Computed values

Co at the (112̄3)[11̄00] symmetric tilt boundary in hexagonal close-packed Ru (segregant areal density 1.21 nm^-2) was studied in RPBE (remark: the same calculation in r2SCAN missed its lab check), where its segregation energy at the most stable site, relative to the most stable site in bulk Ru (negative = bound) equals -0.25 eV.